DFT results

Calculations on the reactant complex of the gas-phase oxidative addition RhCl(CO) + NH3 → RhH(NH2)Cl(CO) (triplet) with ωB97M-V//ωB97X-D3(BJ) (remark: not checked against measurements) yield a H_rel (298 K, separated reactants as zero) of -85.4 kJ/mol.
With PBE0-D3(BJ)//ωB97X-D3(BJ), we obtain for the product complex of the gas-phase protolysis Ni(CH2CHCH2)Cp + HCOOH → Ni(HCOO)Cp + CH3CHCH2 (2S+1 = 1) (remark: not checked against measurements) a H_rel (298 K, separated reactants as zero) of -53.1 kJ/mol.
With ωB97M-V//ωB97X-D3(BJ), we obtain for the reactant-side complex (gas-phase ligand exchange, MoO2F2 + Al(CH3)2Cl → MoO2ClF + Al(CH3)2F) (2S+1 = 1) (remark: not checked against measurements) a H_rel (298 K, separated reactants as zero) of -90.3 kJ/mol.
With ωB97M-V//ωB97X-D3(BJ), we obtain for the complex between the products CH2CH2OH and Si(OH)(OSiH3)3 of the gas-phase reaction of CH3CH2OH with Si(O)(OSiH3)3 (doublet; second reactant: a molecular model of a non-bridging oxygen, which is an Si-O radical; surface modeled: silica) (remark: not checked against measurements) a H_rel (298 K, separated reactants as zero) of -117.8 kJ/mol.
With PW6B95-D3(BJ)//ωB97X-D3(BJ), we obtain for an intermediate of the gas-phase insertion RhH(CO)4 + SiH2 → Rh(SiH3)(CO)4 (singlet, with both the old and the new bonds) (remark: not checked against measurements) a H_rel (298 K, separated reactants as zero) of -77.9 kJ/mol.
Calculations on the product complex of the gas-phase ligand exchange NbF5 + Al(N(CH3)2)3 → Nb(N(CH3)2)F4 + Al(N(CH3)2)2F (2S+1 = 1) with ωB97M-V//ωB97X-D3(BJ) (remark: not checked against measurements) yield a H_rel (298 K, separated reactants as zero) of -241.4 kJ/mol.
Calculations on the reactant complex of the gas-phase reaction Si(CH3)3(N(CH3)2) + cyclo[OSiH2OSiH2OSiH2] → Si(CH3)3(OSiH2OSiH2OSiH2N(CH3)2) (singlet; second reactant: a molecular model of a siloxane ring of three Si; surface modeled: silica) with PW6B95-D3(BJ)//ωB97X-D3(BJ) (remark: not checked against measurements) yield a H_rel (298 K, separated reactants as zero) of -24.6 kJ/mol.
With PW6B95-D3(BJ)//ωB97X-D3(BJ), we obtain for the reactant-side complex (gas-phase ligand exchange, Al(CH3)2Cl + AlI3 → Al(CH3)2I + AlClI2) (2S+1 = 1) (remark: not checked against measurements) a H_rel (298 K, separated reactants as zero) of -93.2 kJ/mol.
With ωB97M-V//ωB97X-D3(BJ), we obtain for the post-reactive complex for SiHCl3 + AlH(CH3)2 → SiH2Cl2 + Al(CH3)2Cl (ligand exchange, gas phase) (2S+1 = 1) (remark: not checked against measurements) a H_rel (298 K, separated reactants as zero) of -110.3 kJ/mol.
With PW6B95-D3(BJ)//ωB97X-D3(BJ), we obtain for the pre-abstraction complex for HfI4 + SiH3 → HfI3 + SiH3I (gas phase) (in the doublet electronic state) (remark: not checked against measurements; strong spin-orbit coupling is left out) a H_rel (298 K, separated reactants as zero) of -50.2 kJ/mol.
Calculations on the reactant complex of the gas-phase abstraction Pt(MeCp)(CH3)3 + NH2 → Pt(MeCp)(CH2)(CH3)2 + NH3 (in the doublet electronic state) with PW6B95-D3(BJ)//ωB97X-D3(BJ) (remark: not checked against measurements) yield a H_rel (298 K, separated reactants as zero) of -11.2 kJ/mol.
With PW6B95-D3(BJ)//ωB97X-D3(BJ), we obtain for the reactant complex of the gas-phase ligand exchange AlCl3 + SiH2I2 → AlCl2I + SiH2ClI (singlet) (remark: not checked against measurements) a H_rel (298 K, separated reactants as zero) of -50.2 kJ/mol.
Calculations on the reactant complex of the gas-phase protolysis Ir(acac)(CO)2 + HCOOH → Ir(HCOO)(CO)2 + Hacac (singlet; Hacac: acetylacetone (enol), acac: acetylacetonate) with ωB97M-V//ωB97X-D3(BJ) (remark: not checked against measurements) yield a H_rel (298 K, separated reactants as zero) of -29.5 kJ/mol.
With ωB97M-V//ωB97X-D3(BJ), we obtain for the reactant complex of the gas-phase oxidative addition Rh(C2H4)(acac) + Si2H6 → Rh(C2H4)(SiH3)2(acac) (singlet; acac: acetylacetonate) (remark: not checked against measurements) a H_rel (298 K, separated reactants as zero) of -160.2 kJ/mol.
Calculations on the initial complex formed between HfCl4 and HCOOH in the gas phase before protolytic cleavage to Hf(HCOO)Cl3 and HCl (2S+1 = 1) with PBE0-D3(BJ)//ωB97X-D3(BJ) (remark: not checked against measurements) yield a H_rel (298 K, separated reactants as zero) of -74.2 kJ/mol.
Calculations on an intermediate of the gas-phase oxidative addition RhCp(CO) + CH4 → RhH(CH3)Cp(CO) (singlet, with both the old and the new bonds) with ωB97M-V//ωB97X-D3(BJ) (remark: not checked against measurements) yield a H_rel (298 K, separated reactants as zero) of -48.0 kJ/mol.